crystal  symmetry  system  observed  method  remark  surface energy σ [J/m^2]
BeO  P63/m  (0001) surface, 8.3 Å film  -  PET-OMAD-S (machine-learned potential)  -  1.29
Rh2Cu2Zn3 intermetallic  #166  (0001) facet, t_film = 18.1 Å  -  HSE  doubtful: it includes the strain energy of another functional's geometry  1.33
GeSc2Te4 (100)  #119  t_film = 8.8 Å  -  PET-MAD-S 1.6 (machine-learned potential)  -  0.26
Sn2SiGe2 (010)  #12  t_film = 5.7 Å  -  r²SCAN  -  0.55
Au (gold)  #166  (0001) facet, t_film = 4.8 Å  Au (Fm-3m): mean surface energy = 1.41 J/m² (at melting point, in vacuum, zero creep)  r²SCAN  -  0.83
Ag2Al3 intermetallic  #166  (10-11) facet, t_film = 10.2 Å  -  r²SCAN  -  0.97
CaAl2Si2-type Mg2BaAs2 (11-20)  -  t_film = 11.2 Å  -  GGA-PBEsol  -  0.75
TiVMo2N4  P-6m2  (11-20) surface, 5.6 Å film  -  PET-OMat-S (machine-learned potential)  -  2.17
Sc2Fe3Si  P63/mmc  (10-10) surface, 4.2 Å film  -  HSE  doubtful: it includes the strain energy of another functional's geometry  1.66
Cd2MgSSe2 (100)  #36  t_film = 18.9 Å  -  GGA-PBEsol  -  0.34
Zr6NO2 (001)  #58  t_film = 19.4 Å  -  r²SCAN  -  1.83
Ag5Al3 intermetallic  #160  (11-20) facet, t_film = 7.3 Å  -  SevenNet-0 (machine-learned potential)  -  0.83
RhPt2Bi4 intermetallic  #12  (001) facet, t_film = 6.1 Å  -  MS1  doubtful: it includes the strain energy of another functional's geometry  0.91
La5AuSn2 intermetallic  #55  (010) facet, t_film = 12.8 Å  -  r²SCAN  -  0.91
LiBa2CuP2  P-6m2  (11-20) surface, 10.7 Å film  -  r²SCAN+D3(BJ)  -  0.92
PtCu2 intermetallic  #141  (001) facet, t_film = 11.1 Å  -  r²SCAN  -  1.88